At the DFT-r2SCAN level, diffusion of the pair of substitutional Mo and a vacancy on Ti sites in bulk C54 TiSi2 (remark: not checked against measurements) shows a migration barrier of 5.25 eV.